S diffusion along the Σ3 (112)[1-10] symmetric tilt grain boundary in fcc Ir
functional: r²SCAN
remark: this method missed its lab check
migration energy of the substitutional sulfur–iridium vacancy complex along [1-10]: 1.75 eV
migration energy of the substitutional sulfur–iridium vacancy complex along [11-1]: 1.74 eV
Em of the S interstitial/interstitialcy along [1-10]: 0.52 eV
Em of the S interstitial/interstitialcy along [11-1]: 3.03 eV